Computed values

When a neutral vacancy on the Cu sublattice in CaCuO4Pt (Imma) (28 atoms per supercell, pure elements as reference) is calculated with GGA-PBEsol, the formation enthalpy is 1.14 eV.